First-principles data

We ran GGA-PBEsol on K$_2$CdSnI$_6$ (space group R3) (biaxial ε$_∥$ = +1%, (0001) plane) and found that its calculated minimum vertical band gap is 1.622 eV.
When KZnCoH6 (space group P312) (at 10 GPa) is calculated with HSE06, the calculated minimum vertical band gap is 3.366 eV.
When Pd$_8$Sn$_3$Pb (space group Pm) is calculated with TASK, the calculated band gap is 0.00 eV.
We ran r²SCAN on ordered In$_{0.4}$Ga$_{0.6}$N (space group R3m) (uniaxial [11$\bar{2}$0] strain of +0.5%) and found that its c-axis lattice parameter is 41.03 Å, its crystal density is 6.445 g/cm³, its mean NN distance is 1.995 Å, its minimum distance from In to its nearest neighbors is 2.100 Å, its longest In–neighbour distance in the first coordination sphere is 2.176 Å and its average Poisson strain is -0.137 %.
We ran GGA-PBEsol on Hf$_4$AgIn$_3$ (space group I4/mmm) (biaxial ε$_∥$ = +2%, (100) plane) and found that its mean atomic volume is 20.5 Å³/atom.
We ran PET-OMat-S (machine-learned potential) on GeC (space group P3m1) (at 5 GPa) and found that its frequency of the lowest Γ-point optical mode (negative values denote imaginary frequencies) is 100.1 cm-1.
We ran r²SCAN on MnF$_2$ (space group P4/nbm) and found that its calculated band gap is 3.40 eV. Measurements on MnF2 (phase not stated) find a band gap of 9.9 eV (polymorph uncertain).
We ran r²SCAN on In$_4$Al$_2$Sb$_3$As$_3$ (space group P$\bar{4}$m2) (biaxial ε$_∥$ = -2.4%, (001) plane) and found that its lowest photon energy hν with α ≥ 10 μm⁻¹ is 1.942 eV, its reflectivity at 589 nm is 36.50 %, its refractive index at 589 nm is 3.935, its refractive index at 193 nm is 0.948 and its optical extinction coefficient at a wavelength of 193 nm is 2.342.
We ran rSCAN on GaAlSTeSe (space group P1) and found that its m$_h$* (harmonic average over directions) is 0.611 m_0.
When PtCu6Ge (space group P-6m2) is calculated with SevenNet-l3i5 (machine-learned potential), the mean atomic volume is 12.9 Å³/atom.
We ran GGA-PBEsol on HfTi2Ga4 (space group Immm) and found that its frequency of the lowest Γ-point optical mode (negative values denote imaginary frequencies) is 65.94 cm-1.
When LaRu2Si2 (space group I4/mmm) (at the lattice parameters of URu2Si2) is calculated with r²SCAN, the DOS near E$_F$ (about ±0.2 eV) is 0.404 states/eV per atom.
When Ca$_2$Cu$_3$AlGa$_4$ (space group P$\bar{4}$m2) is calculated with GGA-PBEsol, the DOS near E$_F$ (about ±0.2 eV) is 0.382 states/eV per atom.
When ordered Sr$_{0.25}$Ca$_{0.75}$Ni (space group P3m1) is calculated with r2SCAN+rVV10, the calculated band gap is 0.00 eV.
When ScGe$_2$SbTe$_5$ (space group P3m1) (biaxial ε$_∥$ = +2%, (0001) plane) is calculated with GLLB-SC, the calculated band gap is 0.69 eV.
When ordered Cd$_2$Se$_{0.5}$S$_{0.5}$Po (space group C2) is calculated with r²SCAN, the mean atomic volume is 32.2 Å³/atom.